Simulation summary

We ran DFT (r2SCAN) on the neutral point defect V(Hf) (site 1 of 3) in triclinic Hf₃Zr₄CN₆ [P1, triclinic] (cell size N_atoms = 28) and found that its mean outward displacement of first-shell atoms from the defect site is 0.130 Å and its largest atomic shift in the host crystal is 0.145 Å.
When the (111) facet of AuCu3-type YbIn₃ (13.2 Å thick film) is calculated with hybrid DFT (HSE06), the workfunction is 3.80 eV.
We ran hybrid DFT (HSE06) on the (110) facet of cubic rubidium potassium phosphide RbK₂P [Fm-3m, cubic] (8.4 Å thick film) and found that its calculated minimum vertical band gap is 0.580 eV.
We ran PET-MAD-S 1.6 (machine-learned potential) on the (110) surface of Fr4TlBr5 [I4] (16.0 Å film) and found that its E_surf is 0.14 J m-2.
When the neutral point defect Ni(Co) in tetragonal Ru-Co-Ni-Al compound RuCoNi₂Al₄ [P4/mmm, tetragonal] (32-atom host supercell, chemical potentials taken from the elemental phases) is calculated with DFT (PBEsol), the E_f is -0.13 eV.
We ran hybrid DFT (HSE06) on a neutral La vacancy in LiLa2RuO6 [P21/c] (40-atom cell) (remark: not the ground state; doubtful) and found that its calculated maximum bandgap in the neighbourhood of the Fermi energy is 0.904 eV.
When monoclinic calcium magnesium mercury oxide CaMg₂Hg₃O₆ [C2/m, monoclinic] is calculated with revPBE0, the polycrystalline transverse sound velocity is 1.944 km/s and the ΘD (elastic) is 263.9 K.
When a neutral Cd vacancy in Yb2CdS4 [I41/amd] (28-atom cell, from the pure elements) is calculated with r2SCAN+D4 (remark: doubtful: it includes the strain energy of another functional's geometry), the E_f is 4.20 eV.
We ran hybrid DFT (HSE06) on the point defect Na(Cu) in güggenite (MgCu₂O₃) (12.5% Na doping) and found that its density of states within about 0.4 eV of the Fermi energy is 0.142 states/eV per atom.
When tetragonal Zr-Fe-Au compound Zr₃Fe₂Au [P4/mmm, tetragonal] is calculated with MACE-MPA-0 (machine-learned potential), the polycrystalline shear modulus in the Voigt-Reuss-Hill approximation is 36.01 GPa, the Young's modulus E in the Hill approximation is 99.11 GPa, the elastic modulus C11 is 196.6 GPa, the elastic modulus C12 is 70.33 GPa, the elastic modulus C13 is 114.3 GPa and the elastic modulus C33 is 236.2 GPa.
When Ta substituting for Nb in Ba3Nb2S7 [I4/mmm] (1 in 4) is calculated with DFT (r2SCAN), the density of states within about 0.4 eV of the Fermi energy is 0.258 states/eV per atom.
We ran hybrid DFT (HSE06) on the (100) facet of tetragonal cesium uranate [I4/mmm, tetragonal] (4.4 Å thick film) and found that its calculated minimum vertical band gap is 3.619 eV.